According to r²SCAN, the (11-20) face of TiIrPt intermetallic (space group P6₃/mmc) (thickness t = 8.7 Å) has an E_surf of 2.0 J/m2. At the r²SCAN level, a neutral V_O center in HgB₂SnO₆ (space group R-3) (supercell size: 40 atoms, reference: pure elements) shows a defect formation enthalpy ΔH_f of 5.1 eV. According to SCAN, an isolated sheet of GaSBr (space group Pmn2₁) (1 monolayer) has a VBM depth below vacuum of 7.0 eV. At the r2SCAN+D3(BJ) level, a Te_Se center (site 4 of 4) in Ga₃Se₂S (space group P3m1) (substituted fraction x = 1/12) shows a substitution energy of 0.8 eV.